Computed values

Calculations on rhombohedral ScGaBiAlO6 in R3 with GGA-PBE yield a min. optical phonon freq. at Γ (imag. as negative) of 125.7 1/cm. With PET-OMat-S (machine-learned potential), we obtain for rhombohedral Be3CdS3Se in R3m a min. optical phonon freq. at Γ (imag. as negative) of 46.82 1/cm.